Computed values

[HSE06 hybrid DFT] magnesium monoxide, pair made of the hydrogen interstitial and scandium replacing magnesium, charge +1, spin 1/2, about C3v symmetry, nucleus: H with 4 O at 1.74 to 1.98 Å, 3 Mg at 1.88 Å and 1 Sc at 1.93 Å, part of the defect and with the most spin (remark: this charge is never the stable one): ¹H Fermi contact coupling = 1069 MHz, T(¹H) (A∥ = A_iso + 2T) = 2.34 MHz, spin density integrated over the atom's Voronoi cell = 0.458 electrons, s contribution to the site's PAW-sphere spin magnetisation = 0.273 electrons, spin-up minus spin-down p occupation in the atom's PAW sphere = 0.002 electrons
[PBEsol on HSE06 geometries] monoclinic HfO2 (space group P21/c), W on Hf's site next to interstitial H, charge +1, spin 1, about C1 symmetry, nucleus: H with 1 O at 0.98 Å and 1 Hf at 2.35 Å, part of the defect, 2.57 Å from the atom with the most spin: ¹H Fermi contact coupling = 9.30 MHz, T(¹H) (A∥ = A_iso + 2T) = 3.74 MHz, spin density integrated over the atom's Voronoi cell = 0.020 electrons